Simulation summary

crystal & space group & case & method & electron affinity [eV] \\
\hline
In2AlNSb2 & P3m1 & (11-20) surface, 8.3 Å film & optB88-vdW & 4.51 \\